Computed values

compound; case; method; remark; result
formation of the CF2Cl⁺/I⁻ ion pair in electron collisions with free CF2ClI molecules; -; CCSD(T)//ωB97X-D3(BJ); not checked against measurements; 0 K thermochemical limit for the reaction 7.62 eV
amorphous InGaZnO4; "O atom (bonded to 1 In, 1 Ga and 1 Zn; 2.89 Å from the defect) at an O vacancy (charge +2; the missing O was bonded to 2 In and 2 Zn; nearest metals Zn at 2.2 Å, In at 2.3 Å, In at 2.4 Å, Zn at 2.5 Å and Zn at 3.4 Å)"; HSE06 on r2SCAN geometries; "such values missed their lab check; a learned potential made the glass; the sign means little, as η is near 1"; NQCC C_Q for ¹⁷O 4.29 MHz
cubic diindium trioxide; vacancy on O's site, neutral defects at 1e20 cm⁻³; r2SCAN + T-matrix and Boltzmann transport; "this method missed its lab check; a lower structure may have been missed; this charge state may not be the stable one"; "lattice thermal conductivity κL at 300 K for a boundary mean free path of 20 nm 3.25 W m-1 K-1; lattice thermal conductivity κL at 300 K for a boundary mean free path of 100 nm 4.80 W m-1 K-1; lattice thermal conductivity κL at 300 K for a boundary mean free path of 1000 nm 7.55 W m-1 K-1"
amorphous Si3N4 with 4.3 NH2 and 4.3 NH per nm²; "reaction N-H* + Ru(tmm)(CO)3 → N-Ru(CO)3(tmm·H)* (Ru(tmm)(CO)3 = tricarbonyl(trimethylenemethane)ruthenium) at a full inhibitor layer of benzenethiol (bound by PhSH + NH2* → C6H5S* + NH3; 3.4 per nm²), less one molecule per cell,, 1.16 nm² cell, gas at 10 Pa"; transition-state theory on HSE06-D3(BJ)//r2SCAN+rVV10; "not checked against measurements; its edge-sharing tetrahedra may be unusually reactive; one patch of a glass that a learned potential made; the product can fall back, so it assumes a further step that takes 1 s; the slab has a lower form; with estimated vibrations"; "log10 of the site-normalised net rate (s⁻¹) at 150 °C, parallel reactions not considered -16.3; log10 of the site-normalised net rate (s⁻¹) at 250 °C, parallel reactions not considered -15.8; log10 of the site-normalised net rate (s⁻¹) at 350 °C, parallel reactions not considered -15.4"
bare Cu(111) slab; S atom (bonded to H, and to 3 Cu of the surface) of intact adsorbed SH, surface concentration Γ = 1.14 nm⁻²; PBEsol ΔSCF on r2SCAN+rVV10 geometries; not checked against measurements; S 2p3/2 binding energy shift relative to S bonded to 2 H in gas-phase H2S, with the work function of the adsorbate-free surface added -3.23 eV
the aqueous cleavage of the Sn-O bond of Sn(OH)3-OZn(OH)(H2O)2 (a cluster model of an oxide of In, Ga, Zn or Sn, such as IGZO or ITO) by H2O2 (keeping its O-O bond); 3 further explicit waters, etchant at 1 mol/L, a path on which the metal first binds the new group; r2SCAN-D4/SMD//B3LYP-D4; "this method missed its lab check; the change with temperature is unreliable; another path, with a much lower barrier, may be taken instead; the metal has fewer neighbors than in many solids, so may react far more easily than its film; the metal may hold too few waters; ωB97M-V's barriers on metals are below measured ones; forms with a further bridge, which can be much lower, were left out"; log10 k (Eyring, per bond, k in s⁻¹, 80 °C, 1 M etchant) 4.2
low quartz (silicon(IV) oxide); substitutional P impurity at the O site (P(O)), spin state with total moment 1 μB for defect charge +4 and 0 μB for defect charge +3, metastable form of the defect at charge +3; HSE06; "it has rearranged away from the named sites; one charge is never the lowest (negative U); a lower electronic state was found; an unsure charge correction"; "mass-weighted structural difference ΔQ = (Σ mi ΔR_i²)^½ between charge states +4 and +3 2.38 amu^½ Å; maximum ionic displacement between the +4 and +3 charge states 0.23 angstrom"
anion dissociation (Zn(SiCl3)Cl⁻ → Zn(SiCl3)⁻ + Cl, gas phase); -; ωB97M-V//ωB97X-D3(BJ); not checked against measurements; 0 K dissociation energy 3.35 eV
gas-phase reaction Ni(MeCp)(allyl) → Ni(allyl) + MeCp; -; a collision-limit estimate on ωB97M-V//PBE0-D3(BJ); "not checked against measurements; unsure, as CCSD(T) disagrees"; "log10 of the upper limit to the high-pressure-limit rate constant (s⁻¹) at 200 °C -19.2; log10 of the upper limit to the high-pressure-limit rate constant (s⁻¹) at 300 °C -12.3; log10 of the upper limit to the high-pressure-limit rate constant (s⁻¹) at 400 °C -7.4"
bare (100)-oriented silicon surface with asymmetric dimers in a primitive (2×2) pattern; "surface Si atom (bonded to 3 Si, and to Si of the adsorbate; 0.4 Å below the adsorbate-free surface's top heavy atom; one of 2 alike) beside intact adsorbed SiCl2, surface concentration Γ = 0.85 nm⁻²"; r2SCAN on r2SCAN+rVV10 geometries; at best metastable, as a reacted form is lower; "Bader effective charge of silicon in the ground state -0.10 e; Bader charge on Si in the core-hole state, including the charge of the hole -1.32 e; difference between the highest and lowest initial-state Si 2p3/2 shifts of like atoms 0.11 eV"
manganese at the Σ7 (321)[-111] symmetric tilt grain boundary in fcc iridium; replacing iridium 2.0 Å from the grain-boundary plane, one solute atom for every 0.83 nm²; r²SCAN; this method missed its lab check; dopant or impurity segregation energy, bulk Ir substitutional site as zero (negative if trapped) -0.04 eV
the reaction Mo(CO)6* → Mo(CO)5* + CO* on Mo(110) precovered with 11.4 O per nm²; 1.75 nm² cell; rev-vdW-DF2; "this method missed its lab check on clean surfaces' barriers; the layer has a lower arrangement that the search missed; the layer rearranges into a higher form than its reference, and a lower one may exist"; "apparent activation energy relative to the gas-phase reactant -0.69 eV; change in apparent activation energy relative to the clean surface, both measured from the gas phase 3.92 eV"